Computed values

Compound  Case  Method  Remark  Reactant adsorption energy (negative if bound) [eV]  E(product) − E(separated reactants) [eV]
hydrogen-terminated silicon (111) with one Si-H bond per top-layer atom  etch step (*Si)3SiCl + H2O(g) → (*Si)2SiCl(OH) + *SiH (H2O breaking the Si-Si back bond), periodic slab with a lateral area of 1.15 nm²  r2SCAN+rVV10  not checked against measurements  -0.16  0.06
amorphous SiO$_2$ with a surface OH density of 4.1 nm⁻²  etch step (*O)2SiF2 + Cl2(g) → (*O)SiClF2 + *OCl (Cl2 breaking the Si-O back bond; once the site has reacted with 1 HF), reacting Si: initial d(Si-F) = 1.57, 1.58 Å, d(Si-O) = 1.61, 1.61 Å, 1.61 Å bond broken, 1.45 nm² supercell  HSE06-D3(BJ)//r2SCAN+rVV10 with a CCSD(T) cluster correction  not checked against measurements; one patch of a glass that a learned potential made; one site of one small amorphous model; the surface is metastable, as it has a lower form  -0.34  1.03